Computed values

Within PET-MAD-S 1.6+D3(BJ) (machine-learned potential), BClBrI (space group P21/m) is found to have a V/N of 31.8 Å3/atom. Within r2SCAN+rVV10, Ge2AlTaO6 (space group R-3) is found to have a V/N of 13.8 Å3/atom. C3I3N3 (space group R-3c) (at 3 GPa) was studied in rVV10, where its V/N equals 18.9 Å3/atom. AgCdSbS4 (space group I-4, No. 82) was studied in r²SCAN, where its V/N equals 26.8 Å3/atom.